* Rh4MnTa3 (I4/mmm, tetragonal): r2SCAN ΔE_f -0.48 eV atom⁻¹